Simulation summary

Formula  Space group  System  Functional  Remark  Defect formation energy [eV]
trigonal NbMoN  P3m1  neutral native Nb interstitial, 27-atom supercell, elemental reference states  r2SCAN meta-GGA  doubtful: two programs disagree under PBEsol  4.50
Mg2Ir5CoB2  P4/mbm  neutral Ir vacancy (4-fold site), 40-atom cell, from the pure elements  DFT (PBEsol)  -  2.07
monoclinic ZrNi3Ge2Si2  Pm  neutral Si-on-Ge antisite defect (6-fold site), 32-atom supercell, elemental reference states  PET-OMAD-S (machine-learned potential)  -  -0.70
hexagonal Zr3Rh2AuAl3  P-62m  neutral vacant Al site, 27-atom supercell, elemental reference states  r2SCAN meta-GGA  -  2.25
monoclinic La4CSe3  P2/c  neutral vacant La site (next to 2 C and 4 Se), 32-atom supercell, elemental reference states  r2SCAN+D3(BJ)-ATM  doubtful: it includes the strain energy of another functional's geometry  3.12
monoclinic InGa3AsSb3  Cm  neutral vacant In site, 32-atom supercell, elemental reference states  DFT (PBEsol)  -  0.72
hexagonal Hf6RuAl2  P-62m  neutral Ru-on-Hf antisite defect (13-fold site), 27-atom supercell, elemental reference states  r2SCAN meta-GGA  -  0.43
tetragonal Au6Si  P4/mmm  neutral N at an interstitial site, supercell size: 28 atoms, chemical potential limit: Si-rich  MACE-MPA-0 (machine-learned potential)  -  1.89
monoclinic Hf3TiC2N2  C2/m  neutral vacant Hf site (site 3 of 4), 48-atom supercell, elemental reference states  rev-vdW-DF2  doubtful: it includes the strain energy of another functional's geometry  3.19
triclinic Y3PtGa3  P-1  neutral H at an interstitial site, 28-atom supercell, elemental reference states  PET-OMat-S (machine-learned potential)  -  -0.67
InTe  -  neutral vacant Te site in a sheet, supercell size: 36 atoms, chemical potential limit: In-rich  PET-OMat-S (machine-learned potential)  -  1.35
trigonal Hf3Zr3ZnBi2  P31m  neutral Zn-on-Zr antisite defect, 27-atom supercell, elemental reference states  PET-OMat-S (machine-learned potential)  -  1.55